compound & system & functional & lowest iron–amine N Wiberg bond order & largest Fe–N(amine) Wiberg bond index of the ligand & lowest Wiberg bond order from Fe to the ligand's alcohol OH & highest Wiberg bond order from Fe to the ligand's alcohol OH & minimum Fe–water Wiberg bond order & maximum Fe–OH₂ Wiberg bond index \\
\hline
[Fe(C$_2$H$_7$NO)$_2$(H$_2$O)$_2$]²⁺ dissolved in water & octahedral, quintet, ligand bound by 2 alcohol OH and 2 amine N, protonated at coordinated alcohol O ×2; ligand, in any protonation state: ethanolamine & ωB97M-V/SMD//B3LYP-D4 with no outer waters & 0.21 & 0.22 & 0.12 & 0.14 & 0.15 & 0.16 \\